## TiMoN2 (space group P-6m2, #187), niobium substituting for titanium (Nb_Ti), x_Nb = 11.1%
r²SCAN results
DOS within ~0.4 eV of EF: 0.263 states/eV per atom

## R8 Ge (space group R-3, #148), biaxially strained by +1% in the (0001) plane
GFN1-xTB (tight binding) results
DOS within ~0.4 eV of EF: 0.152 states/eV per atom

## TiHfCN (space group I-4m2), Mo substituting for Ti, 1 in 8
r2SCAN+rVV10 results
DOS within ~0.4 eV of EF: 0.263 states/eV per atom

## Hf2S2SeTe (space group P3m1, #156), neutral interstitial lithium (Li_i), 24-atom host supercell
rVV10 results
DOS within ~0.4 eV of EF: 0.309 states/eV per atom

## Ni4AgZn5 (space group P4/mmm, #123), iron substituting for nickel (Fe_Ni) (site 2 of 2), x_Fe = 25%
DFT-LDA results
DOS within ~0.4 eV of EF: 0.460 states/eV per atom
spin polarization around the Fermi energy: -21.44 %
M_tot per cell: 2.277 μ_B
maximum local spin moment: 2.493 μ_B

## PtPdTe2S2 (space group Pm, #6)
optB88-vdW results
DOS within ~0.4 eV of EF: 0.352 states/eV per atom

## TiTa2NbCo8 (space group P3m1, #156)
GGA-PBEsol results
DOS within ~0.4 eV of EF: 1.409 states/eV per atom
spin polarization around the Fermi energy: -6.62 %
maximum local spin moment: 0.500 μ_B

## epsilon-HfH2, neutral interstitial nitrogen (N_i), 24-atom host supercell
GGA-PBEsol results
DOS within ~0.4 eV of EF: 0.251 states/eV per atom

## TaWAs2 (space group Pmm2, #25), niobium substituting for tantalum (Nb_Ta), x_Nb = 12.5%
TPSS results
DOS within ~0.4 eV of EF: 0.406 states/eV per atom

## B20 PtAl (space group P2_13, #198)
GGA-PBEsol results
remark: doubtful
DOS within ~0.4 eV of EF: 0.162 states/eV per atom

## LaLuTe6, 2D slab
RPBE results
remark: doubtful
DOS within ~0.4 eV of EF: 0.264 states/eV per atom

## TaHfC2 (space group P-6m2, #187)
GGA-PBE results
DOS within ~0.4 eV of EF: 0.287 states/eV per atom

## HfWCN (space group P3m1, #156), neutral nitrogen vacancy defect (v_N), 36-atom host supercell
GGA-PBE results
DOS within ~0.4 eV of EF: 0.407 states/eV per atom

## Th2Zn (space group I4/mcm, #140)
GGA-PBEsol results
DOS within ~0.4 eV of EF: 1.109 states/eV per atom

## Ni7Ag (space group Fm-3m, #225)
r²SCAN results
DOS within ~0.4 eV of EF: 1.164 states/eV per atom
spin polarization around the Fermi energy: -76.94 %
maximum local spin moment: 0.797 μ_B

## L10 TiGa, neutral interstitial oxygen (O_i), 32-atom host supercell
DFT-LDA results
DOS within ~0.4 eV of EF: 0.667 states/eV per atom

## HfZr2N3 (space group Immm, #71), oxygen substituting for nitrogen (O_N) (site 1 of 2), x_O = 6.67%
rSCAN results
DOS within ~0.4 eV of EF: 0.321 states/eV per atom

## Si4Ge3Sn (space group P3m1, #156), aluminum substituting for silicon (Al_Si) (next to 4 Si), x_Al = 6.25%
GGA-PBEsol results
DOS within ~0.4 eV of EF: 0.096 states/eV per atom

## HfZrCN (space group R3m), Pb substituting for Zr, 6.25% Pb
GGA-PBE results
DOS within ~0.4 eV of EF: 0.183 states/eV per atom

## MgLa2Ni2 (space group P4/mbm, #127), neutral lanthanum vacancy defect (v_La), 30-atom host supercell
PW91 results
DOS within ~0.4 eV of EF: 0.737 states/eV per atom

## AlB2-type NbB2 (space group P6/mmm, #191)
r2SCAN+D3(BJ)-ATM results
DOS within ~0.4 eV of EF: 0.313 states/eV per atom

## Li2MgMnPd4 (space group R-3m, #166), indium substituting for palladium (In_Pd) (next to 4 Li, 1 Mg, 3 Mn and 6 Pd), x_In = 25%
RPBE results
DOS within ~0.4 eV of EF: 0.438 states/eV per atom
spin polarization around the Fermi energy: -17.05 %
M_tot per cell: 3.931 μ_B
maximum local spin moment: 3.558 μ_B

## In5GaN3As3 (space group P31m, #157), phosphorus substituting for arsenic (P_As) (next to 1 Ga and 3 In), site fraction 1/9
DFT-LDA results
DOS within ~0.4 eV of EF: 0.214 states/eV per atom

## Ge3C (space group P3m1, #156), antimony substituting for germanium (Sb_Ge) (next to 4 Ge), site fraction 1/27
GGA-PBEsol results
DOS within ~0.4 eV of EF: 0.238 states/eV per atom

## hexagonal close-packed Al, neutral interstitial hydrogen (H_i), 36-atom host supercell
r²SCAN results
DOS within ~0.4 eV of EF: 0.375 states/eV per atom

## FePt2Ni5 (space group P4/mmm, #123)
GGA-PBEsol results
DOS within ~0.4 eV of EF: 1.261 states/eV per atom
spin polarization around the Fermi energy: -41.44 %
maximum local spin moment: 2.890 μ_B

## MoRe3S4Te4 (space group R3m, #160)
GGA-PBE results
remark: doubtful
DOS within ~0.4 eV of EF: 0.254 states/eV per atom

## stage-1 LiC6, neutral interstitial nitrogen (N_i), 42-atom host supercell
r²SCAN results
remark: doubtful
DOS within ~0.4 eV of EF: 0.167 states/eV per atom

## MoPt2Si3 (space group Pmc2_1, #26), aluminum substituting for silicon (Al_Si) (next to 2 Mo, 4 Pt and 2 Si), site fraction 1/12
GGA-PBEsol results
DOS within ~0.4 eV of EF: 0.206 states/eV per atom

## YNi2Rh3 (space group Cmmm, #65)
rSCAN results
DOS within ~0.4 eV of EF: 1.269 states/eV per atom

## Hf2NP (space group R-3m, #166), neutral hafnium vacancy defect (v_Hf), 28-atom host supercell
GGA-PBE results
DOS within ~0.4 eV of EF: 0.282 states/eV per atom

## PtSTe (space group P3m1, #156)
DFT-LDA results
DOS within ~0.4 eV of EF: 0.286 states/eV per atom